Crystal	Space group	Case	Method	Remark	Result
cubic GaAs	F-43m, cubic	Zn interstitial at the Ga-core 30° Shockley partial dislocation, Burgers vector 1/6⟨112⟩, line along ⟨110⟩, glide plane (111), core structure: glide set, with its core atoms paired along the line, one defect per 16.0 Å of line	DFT (r2SCAN)	-	distance from Zn to its nearest atom (in the bulk, charge +2) 2.51 Å; Löwdin charge of Zn (in the bulk, charge +2) 1.40 e
additional zinc atom in the amorphous Si4O5N2 matrix	-	charge state +2, averaged over the lowest-energy site in each cell	DFT (r2SCAN)	this method missed its lab check; a learned potential made the glass	distance from Zn to its nearest atom 1.85 Å
interstitial Zn in densified vitreous SiO2	-	charge state +2, averaged over the lowest-energy site in each cell	DFT (r2SCAN)	this method missed its lab check; the glass is a bond-switching model	distance from Zn to its nearest atom 1.93 Å
Zn_i in a-SiCN:H ([H] = 39 at.%)	-	charge state +2, averaged over the lowest-energy site in each cell	DFT (r2SCAN)	this method missed its lab check; the glass is a bond-switching model	distance from Zn to its nearest atom 1.80 Å
cubic Si	Fd-3m, cubic	Zn interstitial at the Lomer dislocation, Burgers vector 1/2⟨110⟩, line along ⟨110⟩, glide plane (001), core structure: 5/7 ring, one defect per 15.4 Å of line	DFT (r2SCAN)	the crystal between the cell's cores is strongly sheared	distance from Zn to its nearest atom (at the core, charge 0) 2.69 Å; Löwdin charge of Zn (at the core, charge 0) 0.91 e; distance of its best site from the core's centre (charge 0) 1.2 Å; excess Voronoi volume of its best site in the clean core (charge 0) 9.2 %
additional zinc atom in the amorphous AlN matrix	-	charge state +2, averaged over the lowest-energy site in each cell	DFT (r2SCAN)	this method missed its lab check; a learned potential made the glass	distance from Zn to its nearest atom 1.88 Å
cubic W	Im-3m, cubic	zinc replacing tungsten at the pure screw (1/2)⟨111⟩ dislocation, b = 1/2⟨111⟩, line direction ⟨111⟩, defect spacing of 8.2 Å along the line	DFT (PBEsol)	-	distance from Zn to its nearest atom (in the bulk) 2.75 Å; Löwdin charge of Zn (in the bulk) 1.11 e
an extra Zn atom in amorphous SiO2 of ordinary density, built by bond switching	-	charge 0, mean over cells' lowest sites	DFT (r2SCAN)	this method missed its lab check; the glass is a bond-switching model	distance from Zn to its nearest atom 3.22 Å
additional zinc atom in the amorphous CaMgSi2O6 matrix	-	charge state 0, averaged over the lowest-energy site in each cell	DFT (r2SCAN)	this method missed its lab check; a learned potential made the glass	distance from Zn to its nearest atom 2.02 Å
interstitial Zn atom in fluorinated silicate glass (SiOF) containing 7% F	-	charge state 0, averaged over the lowest-energy site in each cell	DFT (r2SCAN)	this method missed its lab check; the glass is a bond-switching model	distance from Zn to its nearest atom 3.13 Å
hexagonal Ru	P6_3/mmc, hexagonal	Zn substituting for Ru at the basal ⟨a⟩ edge dislocation, dislocation with 1/3⟨11-20⟩ Burgers vector on the (0001) slip plane, line parallel to ⟨1-100⟩, supercell length 9.3 Å per defect along the line	DFT (PBEsol)	-	distance from Zn to its nearest atom (at the core) 2.53 Å; Löwdin charge of Zn (at the core) 0.98 e; distance of its best site from the core's centre 2.1 Å; excess Voronoi volume of its best site in the clean core 11.2 %
additional zinc atom in the amorphous In2O3 matrix	-	charge state +2, averaged over the lowest-energy site in each cell	DFT (r2SCAN)	this method missed its lab check; a learned potential made the glass	distance from Zn to its nearest atom 1.94 Å